* Sr5SeS4 in C2/m: r2SCAN+rVV10 elastic tensor component C11 89.6 GPa, elastic tensor component C12 38.9 GPa, elastic tensor component C13 29.3 GPa, elastic tensor component C22 96.6 GPa, elastic tensor component C23 22.4 GPa, elastic tensor component C33 106 GPa
* C14H14MnN10 in No. 14: r2SCAN+rVV10 elastic tensor component C46 10.3 GPa
* Co5 Ga4 V1 in No. 123: r2SCAN elastic tensor component C11 263 GPa, elastic tensor component C12 141 GPa, elastic tensor component C13 152 GPa, elastic tensor component C33 250 GPa, elastic tensor component C44 122 GPa, elastic tensor component C66 123 GPa
* Ta2Te3 in P21/m: r2SCAN+rVV10 elastic tensor component C46 -21.6 GPa
* Co2 Mo1 P4 W1 in No. 187: r2SCAN elastic tensor component C11 363 GPa, elastic tensor component C12 142 GPa, elastic tensor component C13 146 GPa, elastic tensor component C33 432 GPa, elastic tensor component C44 167 GPa
* Ir1 O6 Pd1 Sr1 in No. 163: r2SCAN elastic tensor component C11 199 GPa, elastic tensor component C12 105 GPa, elastic tensor component C13 68.3 GPa, elastic tensor component C33 108 GPa, elastic tensor component C44 42.1 GPa, elastic tensor component C15 13.0 GPa
* Ba5 Cd2 O2 Sb4 in No. 12: r2SCAN+rVV10 elastic tensor component C44 37.0 GPa, elastic tensor component C55 19.6 GPa, elastic tensor component C66 34.2 GPa, elastic tensor component C15 -2.7 GPa, elastic tensor component C25 6.8 GPa, elastic tensor component C35 -6.9 GPa
* Ba8SrCa2 in C2/m: r2SCAN elastic tensor component C44 9.5 GPa, elastic tensor component C55 6.7 GPa, elastic tensor component C66 9.5 GPa, elastic tensor component C15 2.6 GPa, elastic tensor component C25 0.5 GPa, elastic tensor component C35 -2.6 GPa
* Cr1 Na1 P2 S6 in No. 14: r2SCAN elastic tensor component C11 13.8 GPa, elastic tensor component C12 3.2 GPa, elastic tensor component C13 11.7 GPa, elastic tensor component C22 82.3 GPa, elastic tensor component C23 18.3 GPa, elastic tensor component C33 45.5 GPa
* Al1 B6 Ta2 in No. 191: r2SCAN elastic tensor component C11 561 GPa, elastic tensor component C12 161 GPa, elastic tensor component C13 170 GPa, elastic tensor component C33 383 GPa, elastic tensor component C44 162 GPa
* Fe7InN2 in Fm-3m: r2SCAN elastic tensor component C11 316 GPa, elastic tensor component C12 133 GPa, elastic tensor component C44 66.8 GPa
* Nb1 V6 W1 in No. 38: r2SCAN elastic tensor component C11 245 GPa, elastic tensor component C12 122 GPa, elastic tensor component C13 163 GPa, elastic tensor component C22 273 GPa, elastic tensor component C23 117 GPa, elastic tensor component C33 259 GPa